DFT results

## monoclinic In₂ZnSeS₃ (P2/m, no. 10)
r2SCAN+rVV10 results
zinc 3d occupation number per atom: 10
mean energy of the filled zinc 3d states measured from the valence band edge: -6.07 eV
indium 5s occupation number per atom: 0.9
mean energy of the filled indium 5s states measured from the valence band edge: -6.26 eV
indium 5p occupation number per atom: 1.5
selenium 4p occupation number per atom: 4.8

## monoclinic Mn₂CuF₉ (C2/m, no. 12)
r2SCAN+U results
magnetic moment: 0.50 μB/atom

## orthorhombic AlCoY (Pnma, no. 62)
DFT-r2SCAN results
density of electronic states at ε_F: 0.41 per eV per atom

## monoclinic FeZr₂Hf (C2/m, no. 12)
DFT-r2SCAN results
N(E_F) with SOC: 0.90 per eV per atom
binding energy per atom relative to free atoms (SOC included): 5.45 eV/atom

## cubic InAu₂Dy (Fm3̄m, no. 225)
DFT-r2SCAN results
colour parameter L*: 90
CIELAB red-green coordinate a*: -4
CIELAB b*: 18
metric chroma C*_ab: 19

## tetragonal Ga₂CuIrLa (P4/nmm, no. 129)
DFT-r2SCAN results
maximum ρλ over the transport axes: 17.6 ×10⁻¹⁶ Ω m²

## monoclinic Ir₈CoCr₂ (C2/m, no. 12)
DFT-r2SCAN results
calculated band gap: 0.00 eV

## monoclinic NbHfSe₄ (C2/m, no. 12)
r2SCAN+rVV10 results
elastic modulus c11: 48.3 GPa
elastic modulus c12: 9.9 GPa
elastic modulus c13: 28.1 GPa
elastic modulus c22: 137 GPa
elastic modulus c23: 26.1 GPa
elastic modulus c33: 92.5 GPa

## tetragonal PtOsTi₂Sb₂ (I4̄2d, no. 122)
DFT-r2SCAN results
E above hull: 0.0 meV atom⁻¹
atomisation energy per atom: 5.48 eV/atom
mass per unit volume: 10.26 g/cm³
formation energy with SOC: -0.755 eV/atom

## tetragonal PtEu₂BaO₅ (P4̄b2, no. 117)
DFT-r2SCAN results
EFG V_zz (Ba): -5.30 ×10²¹ V/m²
electric field gradient asymmetry η at the barium nucleus: 0.00
Ba NQCC (absolute value): 30.3 MHz
highest NQR transition frequency for Ba: 15.1 MHz

## monoclinic PuTl₂CsBr₆ (P2₁/c, no. 14)
r2SCAN+U results
mean Bader atomic volume of cesium: 40.7 Å³
mean Bader atomic volume of thallium: 34.8 Å³
mean Bader atomic volume of plutonium: 21.6 Å³
mean Bader atomic volume of bromine: 42.3 Å³

## hexagonal Nb₄C₂PS (P6̄m2, no. 187)
DFT-r2SCAN results
niobium 4d occupation number per atom: 4.1
centre of gravity of the occupied Nb 4d states with respect to the Fermi energy: -4.03 eV
carbon 2p occupation number per atom: 3.2
centre of gravity of the occupied C 2p states with respect to the Fermi energy: -4.87 eV
phosphorus 3p occupation number per atom: 3.6
centre of gravity of the occupied P 3p states with respect to the Fermi energy: -4.19 eV

## Mg2Pt3In (Cmmm)
DFT-r2SCAN results
plasma energy: 6.41 eV
Fermi velocity v_F (rms): 11.5 ×10⁵ m/s
ρλ: 14.3 ×10⁻¹⁶ Ω m²
ħω_p,min: 4.94 eV
max. plasma freq.: 8.16 eV
ρ × λ (best axis): 8.89 ×10⁻¹⁶ Ω m²

## AgAlCl5 (C2/c)
DFT-HSE06 results
magnitude of the largest Ag magnetic moment within atomic spheres: 0.38 μ_B

## hexagonal NbTe₂ (P6₃/mmc, no. 194)
r2SCAN+rVV10 results
magnetic moment: 0.00 μB/atom

## monoclinic AcBa₂KS₄ (P2/m, no. 10)
DFT-HSE06 results
calculated E_g (direct): 2.53 eV
calculated band gap with SOC: 2.49 eV
calculated SOC-corrected minimum direct gap: 2.49 eV